Compound  Symmetry  System  Theory  Remark  Specific surface energy [J/m^2]
SrRuNiSi2  I-4m2  (100) surface, 6.0 Å film  GGA-PBEsol  -  1.65
SrCa4S5  C2/m  (100) surface, 17.5 Å film  DFT-LDA  doubtful: it includes the strain energy of another functional's geometry  1.32
tetragonal CuPd$_{2}$V  P4/mmm  (110) face, 5.8 Å slab  GGA-PBEsol  -  2.13
orthorhombic Au$_{2}$MnSn$_{6}$  Immm  (001) face, 7.1 Å slab  HSE  doubtful: it includes the strain energy of another functional's geometry  0.50
monoclinic Cl$_{4}$IRb$_{5}$  C2/m  (100) face, 20.5 Å slab  vdW-DF2  -  0.31
tetragonal MoNb$_{5}$Ti$_{2}$  I4/mmm  (100) face, 11.4 Å slab  GGA-PBEsol  -  2.25
orthorhombic BiCa$_{2}$Na$_{3}$O$_{6}$  Fddd  (001) face, 10.0 Å slab  OFR2  doubtful: it includes the strain energy of another functional's geometry  1.04
rhombohedral La$_{2}$Y$_{3}$  R$\bar{3}$m  (10$\bar{1}$1) face, 9.3 Å slab  vdW-DF2  -  1.02
NaAg2TlSe2  P-3m1  (11-20) surface, 4.5 Å film  WC  doubtful: it includes the strain energy of another functional's geometry  0.40
monoclinic FrGaS$_{2}$  C2/c  (001) face, 10.9 Å slab  HSE  -  0.38
AlB2-type VB2  P6/mmm  (10-11) surface, 7.8 Å film  DFT-LDA  doubtful: it includes the strain energy of another functional's geometry  2.71
tetragonal MgSe$_{3}$Zn$_{2}$  I$\bar{4}$m2  (100) face, 6.1 Å slab  PET-OMat-S (machine-learned potential)  -  0.38
α′-Ag$_{3}$In  -  (111) face, 7.2 Å slab  HSE  doubtful: it includes the strain energy of another functional's geometry  0.67
tetragonal HgS$_{3}$Sn$_{2}$  I4/mmm  (100) face, 8.1 Å slab  HSE  doubtful: it includes the strain energy of another functional's geometry  -0.06
monoclinic NiRh$_{4}$Zn  C2/m  (100) face, 13.0 Å slab  HSE  doubtful: it includes the strain energy of another functional's geometry  1.80
orthorhombic MoSi$_{2}$ (molybdenum disilicide)  Pnma  (001) face, 16.7 Å slab  r²SCAN+SOC  -  2.76
chalcopyrite zinc tin nitride  -  (110) face, 5.0 Å slab  r²SCAN  -  1.73
orthorhombic HgS$_{4}$SeZn$_{4}$  Imm2  (100) face, 3.9 Å slab  PET-OMAD-S (machine-learned potential)  -  0.34
monoclinic Ag$_{2}$Al  C2/c  (100) face, 3.5 Å slab  GGA-PBEsol  -  1.27
tetragonal Br$_{5}$CsRb$_{4}$  I4/mmm  (110) face, 6.9 Å slab  vdW-DF-C09  doubtful: it includes the strain energy of another functional's geometry  0.19
rhombohedral CGaTi$_{2}$  R3m  (11$\bar{2}$0) face, 4.6 Å slab  HSE  doubtful: it includes the strain energy of another functional's geometry  2.56
MgCe2Ni2  P4/mbm  (100) surface, 7.4 Å film  GGA-PBEsol  -  1.16
Cu2GeS3  Imm2  (100) surface, 3.7 Å film  N12  doubtful: it includes the strain energy of another functional's geometry  0.22
monoclinic Pd$_{8}$SbSe$_{2}$  C2/m  (110) face, 7.7 Å slab  r²SCAN  -  0.99
trigonal AgAlSe$_{2}$ (silver aluminium selenide)  P3m1  (11$\bar{2}$0) face, 5.6 Å slab  optB88-vdW  doubtful: it includes the strain energy of another functional's geometry  0.54
FeCo4Ni4  I4/mmm  (001) surface, 6.9 Å film  HISS  doubtful: it includes the strain energy of another functional's geometry  0.93
tetragonal Hf$_{2}$Rh$_{3}$Ti  P4/mmm  (110) face, 8.7 Å slab  r²SCAN  -  1.74
orthorhombic Cu$_{4}$Ti  Pnma  (100) face, 8.9 Å slab  HSE  doubtful: it includes the strain energy of another functional's geometry  1.82
cubic HfIrMoZr  F$\bar{4}$3m  (110) face, 6.9 Å slab  GGA-PBEsol  -  2.53
trigonal Sr$_{3}$Bi$_{2}$ (tristrontium dibismuthide)  P$\bar{3}$m1  (11$\bar{2}$0) face, 11.2 Å slab  r²SCAN  -  0.54
orthorhombic AgCo$_{3}$Nb$_{2}$  Ama2  (010) face, 4.1 Å slab  PET-OMat-S (machine-learned potential)  -  1.89
LaSO  Cmce  (110) surface, 10.7 Å film  DFT-LDA  doubtful: it includes the strain energy of another functional's geometry  1.17